With r2SCAN meta-GGA, we obtain for Rb6Ag2O in No. 186 a mean Bader charge (Rb) of 0.64 e, a mean Bader charge (Ag) of -1.14 e and a mean Bader charge (O) of -1.49 e.
Calculations on LaNiGa2 in No. 166 with r2SCAN meta-GGA yield a mean Bader charge (La) of 1.41 e, a mean Bader charge (Ni) of -0.64 e and a mean Bader charge (Ga) of -0.38 e.
Calculations on AgZnAl2 in No. 10 with r2SCAN meta-GGA yield a mean Bader charge (Ag) of -0.99 e, a mean Bader charge (Zn) of -0.46 e and a mean Bader charge (Al) of 0.73 e.
With r2SCAN meta-GGA, we obtain for La2Sc4Sn3O2 in No. 139 a mean Bader charge (La) of 1.36 e, a mean Bader charge (Sc) of 1.57 e, a mean Bader charge (Sn) of -2.02 e and a mean Bader charge (O) of -1.48 e.
With r2SCAN+rVV10, we obtain for C19H13CoNO5 in No. 15 a mean Bader charge (N) of -0.76 e, a mean Bader charge (H) of 0.08 e, a mean Bader charge (Co) of 1.48 e, a mean Bader charge (C) of 0.21 e and a mean Bader charge (O) of -1.15 e.
Calculations on TiPd4Zn2Ga in No. 123 with r2SCAN meta-GGA yield a mean Bader charge (Ti) of 1.53 e, a mean Bader charge (Pd) of -0.71 e, a mean Bader charge (Zn) of 0.37 e and a mean Bader charge (Ga) of 0.58 e.
With r2SCAN meta-GGA, we obtain for Mg3Ag2Au in P-3m1 a mean Bader charge (Mg) of 1.58 e, a mean Bader charge (Ag) of -1.31 e and a mean Bader charge (Au) of -2.12 e.
With r2SCAN meta-GGA, we obtain for Sc2TaIr9 in No. 123 a mean Bader charge (Sc) of 1.64 e, a mean Bader charge (Ta) of 1.80 e and a mean Bader charge (Ir) of -0.56 e.